Computed values

Q: What does optB86b-vdW give for CoNi8 in I4/mmm (remark: doubtful: it includes the strain energy of another functional's geometry)?
A: The energy of formation is -0.01 eV/atom.

Task: estimate the HSE06 result for AlIn3N3Sb in No. 25.
Answer: bulk modulus 107 GPa

Q: What does PBEsol give for RhScTi in No. 129 (in the unit cell of ScTiCu)?
A: The theoretical band gap is 0.00 eV.

Q: What does HSE12s give for Mo2O3 in R-3c (+1.5% uniaxial strain along [11-20])?
A: The theoretical band gap is 0.00 eV.

Q: What does HSE06 give for AlIn3Sb4 in No. 121?
A: The volume is 33.5 Å³/atom.

Q: What does mBEEF give for Lu2VAsO8 in I-4m2?
A: The hole mass (harmonic mean over directions) is 5.143 m_e.

Task: estimate the HSE06 result for CuMgNiSn in No. 216.
Answer: energy of formation -0.24 eV/atom

Task: estimate the LDA result for CaCl4Pb in No. 123.
Answer: static permittivity 14.3

Task: estimate the HSE06+D3(BJ) result for S2SnTe2Ti in No. 156.
Answer: volume 23.9 Å³/atom

Q: What does r²SCAN give for CNbOZr in No. 123?
A: The energy of formation is -1.57 eV/atom.

Task: estimate the LDA result for As3Cd2PPbSn in No. 1.
Answer: volume 27.0 Å³/atom

Task: estimate the r²SCAN result for Mn2NbTi in No. 123.
Answer: net moment 0.15 μB/atom

Q: What does SCAN give for GaAl2P2Sb in I-4m2?
A: The mean electron mass is 0.37 m_e.

Q: What does PET-OMat-S (machine-learned potential) give for Mo2NiPt in No. 25?
A: The volume is 14.4 Å³/atom.

Task: estimate the HSE06 result for MoNbSeTe3 in No. 156.
Answer: density of states within about 0.2 eV of the Fermi level 0.136 states/eV per atom, spin polarisation near the Fermi level -60.60 % and largest spin moment on one atom 0.602 μB

Task: estimate the TM result for Ge2Mg in No. 166.
Answer: density of states within about 0.2 eV of the Fermi level 0.258 states/eV per atom and mean Fermi velocity 7.781 10⁵ m/s

Q: What does PBEsol give for AsFSrZn in No. 129?
A: The energy of formation is -1.91 eV/atom.

Q: What does r²SCAN give for Ag2Pd3Zn in P4/mmm?
A: The resistivity from phonons at 300 K (in the basal plane) is 2.583 μΩ cm, the resistivity from phonons at 300 K (along c) is 3.056 μΩ cm, the electron-phonon coupling constant λ is 0.110 and the electrons' mean free path at 300 K is 47.02 nm.

Task: estimate the r²SCAN result for anti-ThCr2Si2-type BiLa2O2 (+1.12% shear, axes [001] and [100]).
Answer: lowest optical phonon at the zone centre (negative if imaginary) 59.06 cm⁻¹

Q: What does WC give for Nb5Pb in No. 65?
A: The density of states within about 0.2 eV of the Fermi level is 0.874 states/eV per atom.

Task: estimate the PBEsol result for YPO2S in P3m1.
Answer: volume 14.9 Å³/atom

Q: What does PET-OMat-S (machine-learned potential) give for La2P in No. 58?
A: The lowest optical phonon at the zone centre (negative if imaginary) is 63.11 cm⁻¹.

Q: What does LDA give for AgBr5Sn2 in No. 15?
A: The theoretical band gap is 2.14 eV.

Task: estimate the r²SCAN result for Ag2Br2Cl2Hg in No. 5 (+1.12% shear, axes [001] and [010]).
Answer: energy relative to the unstrained cell 0.052 meV/atom and shear stress 0.045 GPa

Task: estimate the PET-OMAD-S (machine-learned potential) result for La2PRu in No. 38 (remark: doubtful: it relaxed to a cell whose proportions differ from the given one's by over 8%).
Answer: energy of formation -0.88 eV/atom

Q: What does SCAN+rVV10 give for CGe5Si2 in No. 35?
A: The density of states within about 0.2 eV of the Fermi level is 0.059 states/eV per atom.

Q: What does PBEsol on HSE06 bands + spin-orbit coupling give for TeSe2 in C2 (-2.25% biaxial strain in the (010) plane)?
A: The electron mobility at 300 K (mean over directions) is 64.86 cm²/(V s), the electron mobility at 300 K (in the strained plane, on average) is 41.27 cm²/(V s), the electron mobility at 300 K (normal to the strained plane) is 112.1 cm²/(V s), the hole mobility at 300 K (mean over directions) is 130.4 cm²/(V s), the hole mobility at 300 K (in the strained plane, on average) is 186.3 cm²/(V s) and the hole mobility at 300 K (normal to the strained plane) is 18.50 cm²/(V s).

Task: estimate the r2SCANh result for CdF6RbY in No. 149 (in the unit cell of RbCdBiF6).
Answer: theoretical smallest direct gap 6.781 eV

Task: estimate the HSE06 result for TiAgGa2 in P4/mmm (remark: without LO-TO splitting).
Answer: top optical phonon 251 cm-1

Task: estimate the PET-OMAD-S (machine-learned potential) result for BiGaO3 in No. 161 (remark: without LO-TO splitting).
Answer: top optical phonon 657 cm-1

Task: estimate the r²SCAN result for BaIn2 in No. 74 ((001) in-plane biaxial strain of +0.75%).
Answer: density of states within about 0.2 eV of the Fermi level 0.190 states/eV per atom, energy relative to the unstrained cell 0.720 meV/atom and mean in-plane stress, positive in tension 0.459 GPa

Task: estimate the PBEsol result for Al6CaCu in No. 123.
Answer: lowest optical phonon at the zone centre (negative if imaginary) 95.59 cm⁻¹, resistivity from phonons at 300 K (in the basal plane) 10.82 μΩ cm, resistivity from phonons at 300 K (along c) 19.00 μΩ cm, electron-phonon coupling constant λ 0.235 and electrons' mean free path at 300 K 17.69 nm